First-principles data

half-Heusler HoAuPb / r²SCAN (remark: metallic, and in good metals electrons carry most of the heat) / K/μ 2.07 / longitudinal sound velocity 3.34 km/s / sound velocity v_T (shear mode) 1.81 km/s / average elastic wave velocity v_m 2.02 km/s / Θ_D 204 K / minimum lattice contribution to the thermal conductivity 0.44 W/mK